First-principles data

When dissociative electron ionisation of isolated Al(CF$_3$)Cl$_2$ to Al(CF$_3$)Cl⁺ + Cl + 2e⁻ (cation rearranged) is calculated with r²SCAN-D4//ωB97X-D3(BJ) (remark: not checked against measurements), the thermochemical threshold energy at 0 K is 11.49 eV.
We ran r²SCAN+rVV10 on the reaction [C4H6O2]H* + RuO4 → [C4H6O2]ORuO2(OH)* at a full inhibitor layer of butanoic acid (bound by nPrCOOH → C4H7O2* + ½ H2; 6.1 per nm²) on clean Cu(111) surface (in-plane cell area 1.48 nm²) (remark: not checked against measurements; an unconfirmed saddle) and found that its transition-state energy (relative to the separated reactants) is 0.60 eV.
When an isolated pair of neutral Te and Pt atoms (lowest electronic state found, spin-unrestricted) is calculated with scalar-relativistic r²SCAN, the net number of unpaired spins (0.4 Å apart) is 2, the net number of unpaired spins (0.45 Å apart) is 0.00, the net number of unpaired spins (0.5 Å apart) is 0.00, the net number of unpaired spins (0.6 Å apart) is 2, the net number of unpaired spins (0.7 Å apart) is 0.00 and the net number of unpaired spins (0.8 Å apart) is 0.00.
When Pt on Hf's site in HfZrO4 in Pc (net spin 1 μB at charge +1 and 0 μB at charge 0) is calculated with r2SCAN, the mass-weighted displacement ΔQ between the charge states (+1/0) is 1.96 amu^½ Å and the largest displacement of an atom between the charge states (+1/0) is 0.14 Å.